According to a fit to the RPA's screening (on r²SCAN's bands), wurtzite MgTe has an inverse range of the screening of 1.09 Å⁻¹.